First-principles data

1. ordered PbSe0.8Te0.2 (R-3m), biaxially strained by +1% in the (0001) plane: r2SCAN meta-GGA (remark: without LO-TO splitting) highest-frequency Γ mode without LO–TO splitting 144 cm^-1
2. Sr2RuTlO6 (strontium ruthenium thallium oxide) (Fm-3m): SevenNet-0 (machine-learned potential) (remark: not the ground state; without LO-TO splitting) highest-frequency Γ mode without LO–TO splitting 716 cm^-1
3. AsIn6P3Sb2 (P3m1): DFT (PBEsol) (remark: without LO-TO splitting) highest-frequency Γ mode without LO–TO splitting 308 cm^-1
4. CsS3Si (P-1): r2SCAN meta-GGA (remark: without LO-TO splitting) highest-frequency Γ mode without LO–TO splitting 559 cm^-1